DFT results

formula; symmetry; case; theory; remark; defect formation energy [eV]
Y4SnPTe2; P2/m, no. 10; neutral antisite Y on the Sn sublattice, 32-atom cell, from the pure elements; PET-OMAD-S (machine-learned potential); -; 4.3
In5Ga3Se5S3; P3m1, no. 156; neutral In vacancy (site 4 of 5), 48-atom cell, from the pure elements; r2SCAN meta-GGA; doubtful: it includes the strain energy of another functional's geometry; 3.8
Cd3Se2Te; I-4m2, no. 119; neutral O interstitial, 30-atom cell, from the pure elements; r2SCAN+D4; -; 0.0
Ti2Si2MoC5; R3m; neutral C vacancy (next to 1 Mo and 3 Si), 40-atom cell, from the pure elements; r2SCAN+SOC; doubtful: it includes the strain energy of another functional's geometry; 1.5
Sr9In3O2; P-3m1; neutral In interstitial, 28-atom cell, from the pure elements; HSE06 hybrid DFT; doubtful: it includes the strain energy of another functional's geometry; 2.5
ZnSiO3; Pnma; neutral O vacancy (4-fold site), 40-atom cell, from the pure elements; WC; doubtful: it includes the strain energy of another functional's geometry; 5.7
Rb2ZnAsH; P2_1/m, no. 11; neutral H vacancy, 30-atom cell, from the pure elements; MACE-MPA-0 (machine-learned potential); -; 0.9
ordered Sn0.4Si0.1Ge0.5; Cm, no. 8; neutral Ge vacancy (site 4 of 5), 30-atom cell, from the pure elements; DFT-LDA; -; 1.3
Ga2Al3N2P3; P1, no. 1; neutral antisite Ga on the Al sublattice (site 2 of 3), 30-atom cell, from the pure elements; DFT (PBEsol); -; 0.7
ordered In0.25Al0.75As; I2_12_12_1, no. 24; neutral antisite As on the In sublattice, 32-atom cell, from the pure elements; HSE06 hybrid DFT; doubtful: it includes the strain energy of another functional's geometry; 2.1
ordered ZnS0.5Se0.5; Pm, no. 6; neutral antisite S on the Se sublattice (site 3 of 3), 24-atom cell, from the pure elements; MS0; doubtful: it includes the strain energy of another functional's geometry; -0.3
Zr2NiAl8; P4/mmm; neutral Zr vacancy, 33-atom cell, from the pure elements; HSE06 hybrid DFT; doubtful: it includes the strain energy of another functional's geometry; 1.9
Ag6ZnSn2; Immm, no. 71; neutral antisite Zn on the Ag sublattice (11-fold site), 27-atom cell, from the pure elements; DFT (PBEsol); -; 0.0
ScGe2TaO8; I-4m2, no. 119; neutral H interstitial, 24-atom cell, from the pure elements; DFT-LDA; doubtful: it includes the strain energy of another functional's geometry; 1.5
La2Rh4InSn3; P-4m2, no. 115; neutral antisite In on the Sn sublattice (5-fold site), 30-atom cell, from the pure elements; r2SCAN meta-GGA; -; 0.6
Pt6Zn8Al; R-3, no. 148; neutral H interstitial, 30-atom cell, from the pure elements; PET-OMat-S (machine-learned potential); -; 0.2
Au4In2Sb; P2_1/m, no. 11; neutral Au vacancy (8-fold site), 28-atom cell, from the pure elements; SevenNet-l3i5 (machine-learned potential); -; 0.5
TaNb4Si3; C2/c; neutral Ta-on-Nb antisite, 32-atom cell, from the pure elements; DFT (PBEsol); -; 0.1
ordered Ge0.1875Si0.8125; Pmm2, no. 25; neutral antisite Si on the Ge sublattice (site 3 of 3), 32-atom cell, Ge-rich; DFT (PBEsol); -; 0.0
Sc2AgGa; Fm-3m; neutral Sc-on-Ga antisite, 32-atom cell, from the pure elements; PET-OMAD-S (machine-learned potential); -; 2.1
TaRuPt2; P4/mmm, no. 123; neutral Ta vacancy, 32-atom cell, from the pure elements; DFT (PBEsol); -; 3.7
NbPt7; C2/m, no. 12; neutral antisite Nb on the Pt sublattice (next to 2 Nb and 10 Pt), 32-atom cell, Pt-rich; r2SCAN+SOC; doubtful: it includes the strain energy of another functional's geometry; 1.7
NbWSi2C4; P3m1, no. 156; neutral Si vacancy (site 1 of 2), 32-atom cell, from the pure elements; SevenNet-0 (machine-learned potential); -; 7.4
ordered Mg0.5Cd0.5Se; Pmc2_1, no. 26; neutral Se vacancy (site 2 of 2), 32-atom cell, from the pure elements; r2SCAN meta-GGA; -; 3.5
Mg3Cd3STe5; P3m1, no. 156; neutral Cd interstitial, 48-atom cell, from the pure elements; r2SCAN meta-GGA; -; 1.6
Pt5Ag; P4/mmm; neutral Pt vacancy (site 1 of 3), 24-atom cell, Pt-rich; HSE06 hybrid DFT; doubtful: it includes the strain energy of another functional's geometry; 0.5
CrPd14Ag; P4/mmm; neutral Pd vacancy (site 1 of 5), 32-atom cell, from the pure elements; SevenNet-0 (machine-learned potential); -; 1.1
Si6CGe5; C222; neutral Ge vacancy (site 2 of 3), 24-atom cell, from the pure elements; MS-PBEl; doubtful: it includes the strain energy of another functional's geometry; 3.4
La6IrO12; R-3, no. 148; neutral La vacancy, 38-atom cell, from the pure elements; DFT (PBEsol); -; 11.6
WCr4Al; F-43m, no. 216; neutral W vacancy, 24-atom cell, from the pure elements; r2SCAN meta-GGA; -; 5.0
Ni5CuGe2; Pbam; neutral Cu vacancy, 32-atom cell, from the pure elements; PET-OMat-S (machine-learned potential); -; 0.9
NaAg2AlF6; R-3, no. 148; neutral Li interstitial, 30-atom cell, from the pure elements; r2SCAN meta-GGA; -; -0.4